Computed values

According to r2SCAN with half a core hole, an O atom (neighbours Zn at 2.03 Å (which has 5 O), In at 2.11 Å (5 O), In at 2.19 Å (6 O), Zn at 2.21 Å (5 O)) in amorphous InGaZnO₄ quenched at 3 K/ps (defect-free, melt-quenched sample 5, broadened by 1 eV, energy scale aligned to the experimental peak of ZnO) (remark: not checked against measurements; a learned potential made the glass) has a cross section at the 1st of 3 maxima in the O K-edge NEXAFS spectrum of 1.02 Mb, an O K-edge XANES peak height (absolute cross section, 2nd of 3 peaks) of 1.12 Mb and an oxygen K-edge X-ray absorption cross section at peak 3 of 3 of 0.39 Mb. According to r2SCAN with half a core hole, an O atom (neighbours Ga at 1.90 Å (which has 4 O), Ga at 2.00 Å (5 O), Zn at 2.03 Å (4 O), Zn at 2.09 Å (4 O)) in amorphous Ga-Zn mixed oxide with a molar Ga-to-Zn ratio of 1:2 (defect-free, melt-quenched sample 4, broadened by 1 eV, energy scale aligned to the experimental peak of ZnO) (remark: not checked against measurements; a learned potential made the glass) has a cross section at the 1st of 3 maxima in the O K-edge NEXAFS spectrum of 1.01 Mb, an O K-edge XANES peak height (absolute cross section, 2nd of 3 peaks) of 1.12 Mb and an oxygen K-edge X-ray absorption cross section at peak 3 of 3 of 0.96 Mb. According to LAK with a full core hole on r2SCAN geometries, an O atom (neighbours Zn at 1.92 Å (which has 4 O), Zn at 2.01 Å (3 O), Zn at 2.07 Å (4 O), Zn at 2.13 Å (4 O); 2.49 Å from the defect) at an O vacancy (charge 0; the missing O was bonded to 1 In and 3 Zn; nearest metals In at 1.6 Å, Zn at 1.8 Å, Zn at 2.3 Å, Zn at 2.4 Å and Ga at 3.6 Å) in amorphous InGaZnO_x (In/Ga/Zn molar ratio 1/1/2) (broadened by 1 eV, energy scale aligned to the experimental peak of ZnO) (remark: not checked against measurements; a learned potential made the glass) has a cross section at the 1st of 2 maxima in the O K-edge NEXAFS spectrum of 1.34 Mb and an O K-edge XANES peak height (absolute cross section, 2nd of 2 peaks) of 0.51 Mb. At the r2SCAN with a full core hole level, an O atom (of a hydroxyl; neighbours Ga at 1.99 Å (which has 5 O), Ga at 2.01 Å (6 O), In at 2.31 Å (6 O); H at 1.022 Å; 1.02 Å from the defect) at interstitial H (charge +1; as a hydroxyl; nearest metals Ga at 2.4 Å, Ga at 2.4 Å, Ga at 2.4 Å, In at 2.8 Å and In at 2.9 Å) in amorphous In-Ga mixed oxide with a molar In-to-Ga ratio of 2:1 (broadened by 1 eV, energy scale aligned to the experimental peak of ZnO) (remark: not checked against measurements; a learned potential made the glass) shows a cross section at the 1st of 2 maxima in the O K-edge NEXAFS spectrum of 0.84 Mb and an O K-edge XANES peak height (absolute cross section, 2nd of 2 peaks) of 1.22 Mb. At the r2SCAN with half a core hole level, an O atom (neighbours Ga at 1.89 Å (which has 4 O), Ga at 1.93 Å (4 O), In at 2.30 Å (6 O), In at 2.32 Å (5 O)) in amorphous In-Ga mixed oxide with a molar In-to-Ga ratio of 3:1 (defect-free, melt-quenched sample 6, broadened by 1 eV, energy scale aligned to the experimental peak of ZnO) (remark: not checked against measurements; a learned potential made the glass) shows a peak photoabsorption cross section in the single-peaked O K-edge spectrum of 1.40 Mb. At the LAK with a full core hole on r2SCAN geometries level, an O atom (of a hydroxyl; neighbours Ga at 1.87 Å (which has 4 O), Ga at 2.26 Å (5 O), In at 2.32 Å (6 O); H at 0.993 Å; 0.99 Å from the defect) at interstitial H (charge +1; as a hydroxyl; nearest metals Zn at 2.3 Å, Zn at 2.4 Å, Ga at 2.4 Å, Ga at 2.5 Å and In at 3.0 Å) in amorphous InGaZnO_x (In/Ga/Zn molar ratio 2/3/1) (broadened by 1 eV, energy scale aligned to the experimental peak of ZnO) (remark: not checked against measurements; a learned potential made the glass) shows a cross section at the 1st of 2 maxima in the O K-edge NEXAFS spectrum of 0.83 Mb and an O K-edge XANES peak height (absolute cross section, 2nd of 2 peaks) of 1.26 Mb. According to r2SCAN with half a core hole, an O atom (neighbours Ga at 1.89 Å (which has 4 O), Ga at 1.89 Å (4 O), In at 2.27 Å (5 O), Zn at 2.43 Å (5 O)) in amorphous InGaZnO_x (In/Ga/Zn molar ratio 1/4/1) (defect-free, melt-quenched sample 2, broadened by 1 eV, energy scale aligned to the experimental peak of ZnO) (remark: not checked against measurements; a learned potential made the glass) has a cross section at the 1st of 3 maxima in the O K-edge NEXAFS spectrum of 1.31 Mb, an O K-edge XANES peak height (absolute cross section, 2nd of 3 peaks) of 1.24 Mb and an oxygen K-edge X-ray absorption cross section at peak 3 of 3 of 0.69 Mb. At the r2SCAN with half a core hole level, an O atom (neighbours Zn at 2.03 Å (which has 5 O), In at 2.11 Å (5 O), In at 2.16 Å (6 O), In at 2.28 Å (7 O)) in amorphous InGaZnO_x (In/Ga/Zn molar ratio 10/1/1) (defect-free, melt-quenched sample 6, broadened by 1 eV, energy scale aligned to the experimental peak of ZnO) (remark: not checked against measurements; a learned potential made the glass) shows a cross section at the 1st of 4 maxima in the O K-edge NEXAFS spectrum of 0.84 Mb, an O K-edge XANES peak height (absolute cross section, 2nd of 4 peaks) of 0.81 Mb, an oxygen K-edge X-ray absorption cross section at peak 3 of 4 of 0.92 Mb and a σ_abs at the 4th of 4 O K-edge maxima of 0.56 Mb. According to r2SCAN with half a core hole, an O atom (neighbours Ga at 1.87 Å (which has 4 O), Ga at 1.89 Å (4 O), Ga at 1.93 Å (4 O); 1.67 Å from the defect) at an O vacancy (charge +2; the missing O was bonded to 1 In and 2 Ga; nearest metals Ga at 2.0 Å, Ga at 2.1 Å, In at 2.2 Å, Ga at 3.3 Å and Ga at 3.5 Å) in amorphous In-Ga mixed oxide with a molar In-to-Ga ratio of 1:2 (broadened by 1 eV, energy scale aligned to the experimental peak of ZnO) (remark: not checked against measurements; a learned potential made the glass) has a peak photoabsorption cross section in the single-peaked O K-edge spectrum of 1.39 Mb. At the r2SCAN with half a core hole level, an O atom (neighbours Ga at 1.83 Å (which has 4 O), Zn at 1.95 Å (4 O), Zn at 1.95 Å (4 O)) in amorphous InGaZnO_x (In/Ga/Zn molar ratio 1/3/2) (defect-free, melt-quenched sample 5, broadened by 1 eV, energy scale aligned to the experimental peak of ZnO) (remark: not checked against measurements; a learned potential made the glass) shows a cross section at the 1st of 3 maxima in the O K-edge NEXAFS spectrum of 0.98 Mb, an O K-edge XANES peak height (absolute cross section, 2nd of 3 peaks) of 1.23 Mb and an oxygen K-edge X-ray absorption cross section at peak 3 of 3 of 0.59 Mb. According to r2SCAN with a full core hole, an O atom (of a hydroxyl; neighbours Ga at 1.88 Å (which has 4 O), Ga at 1.93 Å (5 O); H at 0.973 Å; 0.97 Å from the defect) at interstitial H (charge +1; as a hydroxyl; nearest metals Ga at 2.5 Å, Ga at 2.6 Å, Ga at 2.7 Å, Zn at 2.9 Å and Ga at 2.9 Å) in amorphous Ga-Zn mixed oxide with a molar Ga-to-Zn ratio of 2:1 (broadened by 1 eV, energy scale aligned to the experimental peak of ZnO) (remark: not checked against measurements; a learned potential made the glass; includes a lasting rearrangement of the glass) has a cross section at the 1st of 2 maxima in the O K-edge NEXAFS spectrum of 1.43 Mb and an O K-edge XANES peak height (absolute cross section, 2nd of 2 peaks) of 0.45 Mb. According to r2SCAN with half a core hole, an O atom (neighbours Zn at 1.90 Å (which has 3 O), Zn at 1.95 Å (4 O), Zn at 1.98 Å (4 O), Zn at 2.09 Å (4 O); 2.61 Å from the defect) at an O vacancy (charge +2; the missing O was bonded to 2 In and 2 Zn; nearest metals Zn at 2.1 Å, In at 2.2 Å, In at 2.6 Å, Zn at 2.8 Å and Zn at 3.1 Å) in amorphous InGaZnO_x (In/Ga/Zn molar ratio 5/1/6) (broadened by 1 eV, energy scale aligned to the experimental peak of ZnO) (remark: not checked against measurements; a learned potential made the glass) has a cross section at the 1st of 2 maxima in the O K-edge NEXAFS spectrum of 1.15 Mb and an O K-edge XANES peak height (absolute cross section, 2nd of 2 peaks) of 1.00 Mb. According to r2SCAN with a full core hole, an O atom (neighbours In at 2.04 Å (which has 5 O), In at 2.10 Å (5 O), In at 2.10 Å (5 O); 3.03 Å from the defect) at an O vacancy (charge +2; the missing O was bonded to 4 In and 1 Zn; nearest metals Zn at 2.3 Å, In at 2.4 Å, In at 2.4 Å, In at 2.5 Å and In at 2.8 Å) in amorphous In-Zn oxide (In:Zn = 2:1) (1 eV broadening, energy scale calibrated to ZnO's measured peak) (remark: not checked against measurements; a learned potential made the glass; includes a lasting rearrangement of the glass) has a cross section at the 1st of 4 maxima in the O K-edge NEXAFS spectrum of 0.97 Mb, an O K-edge XANES peak height (absolute cross section, 2nd of 4 peaks) of 0.64 Mb, an oxygen K-edge X-ray absorption cross section at peak 3 of 4 of 0.74 Mb and a σ_abs at the 4th of 4 O K-edge maxima of 0.32 Mb. At the r2SCAN with half a core hole level, an O atom (neighbours Ga at 1.85 Å (which has 5 O), Ga at 2.02 Å (5 O), In at 2.19 Å (6 O), In at 2.31 Å (6 O)) in amorphous In-Ga mixed oxide with a molar In-to-Ga ratio of 1:1 (defect-free, melt-quenched sample 8, broadened by 1 eV, energy scale aligned to the experimental peak of ZnO) (remark: not checked against measurements; a learned potential made the glass) shows a cross section at the 1st of 2 maxima in the O K-edge NEXAFS spectrum of 1.15 Mb and an O K-edge XANES peak height (absolute cross section, 2nd of 2 peaks) of 1.06 Mb. According to LAK with a full core hole on r2SCAN geometries, an O atom (neighbours Ga at 1.85 Å (which has 4 O), Zn at 1.97 Å (4 O), Zn at 2.01 Å (4 O), Zn at 2.03 Å (3 O); 3.35 Å from the defect) at an O vacancy (charge 0; the missing O was bonded to 4 Zn; nearest metals Zn at 1.5 Å, Zn at 1.7 Å, Zn at 2.4 Å, Zn at 2.9 Å and Zn at 3.0 Å) in amorphous Ga-Zn oxide (Ga:Zn = 1:5) (1 eV broadening, energy scale calibrated to ZnO's measured peak) (remark: not checked against measurements; a learned potential made the glass; includes a lasting rearrangement of the glass) has a cross section at the 1st of 2 maxima in the O K-edge NEXAFS spectrum of 1.18 Mb and an O K-edge XANES peak height (absolute cross section, 2nd of 2 peaks) of 1.13 Mb. According to r2SCAN with half a core hole, an O atom (neighbours Ga at 1.90 Å (which has 4 O), In at 2.09 Å (5 O), In at 2.22 Å (6 O), In at 2.43 Å (6 O); 2.0 Å from the defect) at an O vacancy (charge +2; the missing O was bonded to 2 In and 1 Ga; nearest metals Ga at 1.7 Å, In at 2.1 Å, In at 2.3 Å, In at 3.2 Å and Ga at 3.3 Å) in amorphous InGaZnO_x (In/Ga/Zn molar ratio 3/1/1) (broadened by 1 eV, energy scale aligned to the experimental peak of ZnO) (remark: not checked against measurements; a learned potential made the glass) has a cross section at the 1st of 2 maxima in the O K-edge NEXAFS spectrum of 1.25 Mb and an O K-edge XANES peak height (absolute cross section, 2nd of 2 peaks) of 1.04 Mb. At the r2SCAN with half a core hole level, an O atom (of a hydroxyl; neighbours In at 2.21 Å (which has 6 O), In at 2.25 Å (6 O), In at 2.30 Å (6 O); H at 1.018 Å; 1.02 Å from the defect) at interstitial H (charge +1; as a hydroxyl; nearest metals In at 2.5 Å, In at 2.6 Å, In at 2.6 Å, In at 2.7 Å and Ga at 2.8 Å) in amorphous InGaZnO_x (In/Ga/Zn molar ratio 4/1/1) (broadened by 1 eV, energy scale aligned to the experimental peak of ZnO) (remark: not checked against measurements; a learned potential made the glass) shows a cross section at the 1st of 2 maxima in the O K-edge NEXAFS spectrum of 0.91 Mb and an O K-edge XANES peak height (absolute cross section, 2nd of 2 peaks) of 1.46 Mb. According to LAK with a full core hole on r2SCAN geometries, an O atom (neighbours Ga at 1.83 Å (which has 4 O), Ga at 1.85 Å (4 O), Zn at 2.36 Å (5 O)) in amorphous InGaZnO_x (In/Ga/Zn molar ratio 1/3/6) (defect-free, melt-quenched sample 5, broadened by 1 eV, energy scale aligned to the experimental peak of ZnO) (remark: not checked against measurements; a learned potential made the glass) has a cross section at the 1st of 3 maxima in the O K-edge NEXAFS spectrum of 1.23 Mb, an O K-edge XANES peak height (absolute cross section, 2nd of 3 peaks) of 0.48 Mb and an oxygen K-edge X-ray absorption cross section at peak 3 of 3 of 0.39 Mb. At the r2SCAN with half a core hole level, an O atom (of a hydroxyl; neighbours Ga at 1.84 Å (which has 4 O), In at 2.15 Å (6 O); H at 0.987 Å; 0.99 Å from the defect) at interstitial H (charge +1; as a hydroxyl; nearest metals Ga at 2.2 Å, Ga at 2.5 Å, In at 2.6 Å, Ga at 2.8 Å and Ga at 3.0 Å) in amorphous In-Ga oxide (In:Ga = 1:5) (1 eV broadening, energy scale calibrated to ZnO's measured peak) (remark: not checked against measurements; a learned potential made the glass) shows a cross section at the 1st of 3 maxima in the O K-edge NEXAFS spectrum of 0.77 Mb, an O K-edge XANES peak height (absolute cross section, 2nd of 3 peaks) of 1.58 Mb and an oxygen K-edge X-ray absorption cross section at peak 3 of 3 of 0.49 Mb. According to LAK with a full core hole on r2SCAN geometries, an O atom (neighbours Zn at 1.95 Å (which has 4 O), Zn at 1.98 Å (4 O), In at 2.17 Å (5 O), In at 2.21 Å (6 O)) in amorphous In-Zn mixed oxide with a molar In-to-Zn ratio of 1:1 (defect-free, melt-quenched sample 7, broadened by 1 eV, energy scale aligned to the experimental peak of ZnO) (remark: not checked against measurements; a learned potential made the glass) has a cross section at the 1st of 2 maxima in the O K-edge NEXAFS spectrum of 0.90 Mb and an O K-edge XANES peak height (absolute cross section, 2nd of 2 peaks) of 0.98 Mb. At the r2SCAN with half a core hole level, an O atom (neighbours Zn at 1.91 Å (which has 3 O), Zn at 2.07 Å (4 O), Zn at 2.14 Å (4 O), In at 2.14 Å (5 O); 2.35 Å from the defect) at an O vacancy (charge +2; the missing O was bonded to 1 In and 3 Zn; nearest metals Zn at 1.7 Å, Zn at 1.9 Å, Zn at 2.5 Å, In at 2.7 Å and Zn at 3.3 Å) in amorphous In-Zn mixed oxide with a molar In-to-Zn ratio of 1:5 (broadened by 1 eV, energy scale aligned to the experimental peak of ZnO) (remark: not checked against measurements; a learned potential made the glass; includes a lasting rearrangement of the glass) shows a cross section at the 1st of 3 maxima in the O K-edge NEXAFS spectrum of 1.17 Mb, an O K-edge XANES peak height (absolute cross section, 2nd of 3 peaks) of 1.09 Mb and an oxygen K-edge X-ray absorption cross section at peak 3 of 3 of 0.55 Mb. At the r2SCAN with a full core hole level, an O atom (neighbours In at 2.14 Å (which has 6 O), In at 2.16 Å (6 O), In at 2.17 Å (5 O), In at 2.21 Å (5 O); 3.04 Å from the defect) at an O vacancy (charge 0; the missing O was bonded to 3 In; nearest metals In at 2.3 Å, In at 2.3 Å, In at 2.4 Å, In at 2.8 Å and In at 3.2 Å) in amorphous In-Zn mixed oxide with a molar In-to-Zn ratio of 5:1 (broadened by 1 eV, energy scale aligned to the experimental peak of ZnO) (remark: not checked against measurements; a learned potential made the glass) shows a cross section at the 1st of 3 maxima in the O K-edge NEXAFS spectrum of 1.15 Mb, an O K-edge XANES peak height (absolute cross section, 2nd of 3 peaks) of 0.68 Mb and an oxygen K-edge X-ray absorption cross section at peak 3 of 3 of 0.61 Mb. At the LAK with a full core hole on r2SCAN geometries level, an O atom (neighbours Ga at 1.88 Å (which has 5 O), Zn at 1.91 Å (4 O), Zn at 1.98 Å (5 O), Zn at 2.34 Å (5 O)) in amorphous Ga-Zn mixed oxide with a molar Ga-to-Zn ratio of 1:1 (defect-free, melt-quenched sample 4, broadened by 1 eV, energy scale aligned to the experimental peak of ZnO) (remark: not checked against measurements; a learned potential made the glass) shows a cross section at the 1st of 2 maxima in the O K-edge NEXAFS spectrum of 1.07 Mb and an O K-edge XANES peak height (absolute cross section, 2nd of 2 peaks) of 0.85 Mb. According to r2SCAN with a full core hole, an O atom (neighbours Ga at 1.81 Å (which has 4 O), Ga at 1.91 Å (6 O), Ga at 1.95 Å (5 O)) in amorphous Ga₂O₃ (a-Ga₂O₃) (defect-free, melt-quenched sample 5, broadened by 1 eV, energy scale aligned to the experimental peak of ZnO) (remark: not checked against measurements; a learned potential made the glass) has a cross section at the 1st of 3 maxima in the O K-edge NEXAFS spectrum of 1.06 Mb, an O K-edge XANES peak height (absolute cross section, 2nd of 3 peaks) of 0.90 Mb and an oxygen K-edge X-ray absorption cross section at peak 3 of 3 of 0.75 Mb. At the LAK with a full core hole on r2SCAN geometries level, an O atom (neighbours Ga at 1.88 Å (which has 5 O), Zn at 2.04 Å (4 O), In at 2.18 Å (4 O), In at 2.25 Å (6 O); 2.43 Å from the defect) at an O vacancy (charge +2; the missing O was bonded to 2 In and 1 Zn; nearest metals In at 1.7 Å, In at 2.4 Å, Zn at 2.8 Å, Ga at 3.1 Å and Zn at 3.5 Å) in amorphous InGaZnO_x (In/Ga/Zn molar ratio 2/1/2) (broadened by 1 eV, energy scale aligned to the experimental peak of ZnO) (remark: not checked against measurements; a learned potential made the glass) shows a cross section at the 1st of 2 maxima in the O K-edge NEXAFS spectrum of 1.15 Mb and an O K-edge XANES peak height (absolute cross section, 2nd of 2 peaks) of 1.04 Mb. At the r2SCAN with half a core hole level, an O atom (neighbours Zn at 1.96 Å (which has 4 O), Zn at 2.00 Å (4 O), In at 2.13 Å (5 O), In at 2.19 Å (5 O)) in amorphous InGaZnO_x (In/Ga/Zn molar ratio 1/1/4) (defect-free, melt-quenched sample 5, broadened by 1 eV, energy scale aligned to the experimental peak of ZnO) (remark: not checked against measurements; a learned potential made the glass) shows a cross section at the 1st of 3 maxima in the O K-edge NEXAFS spectrum of 0.88 Mb, an O K-edge XANES peak height (absolute cross section, 2nd of 3 peaks) of 1.02 Mb and an oxygen K-edge X-ray absorption cross section at peak 3 of 3 of 0.39 Mb. According to r2SCAN with a full core hole, an O atom (neighbours Ga at 1.87 Å (which has 4 O), In at 2.18 Å (6 O), In at 2.28 Å (6 O), In at 2.31 Å (6 O)) in amorphous InGaZnO_x (In/Ga/Zn molar ratio 3/2/1) (defect-free, melt-quenched sample 5, broadened by 1 eV, energy scale aligned to the experimental peak of ZnO) (remark: not checked against measurements; a learned potential made the glass) has a cross section at the 1st of 2 maxima in the O K-edge NEXAFS spectrum of 1.27 Mb and an O K-edge XANES peak height (absolute cross section, 2nd of 2 peaks) of 0.85 Mb.